Computed values

PBEsol run on SnS₂ (space group Fd3̄m, cubic) finished: calculated energy band gap = 1.04 eV; vs measured: SnS2 (hexagonal, P-3m1): band gap 2.3 eV
PBEsol run on Mn₄Al₂InGa (space group P4/mmm, tetragonal), 1/1 SL finished: atomic volume = 13.6 Å3/atom
LDA run on RbKNb2O6 (space group Amm2), 1 + 1 superlattice (remark: doubtful) finished: directional harmonic mean hole mass ⟨1/m_h*⟩⁻¹ = 1.632 mₑ
r2SCAN+D3(BJ) run on Ca2In2S5, sheet, two layers, parallel, S over a deeper S finished: calculated energy band gap = 1.17 eV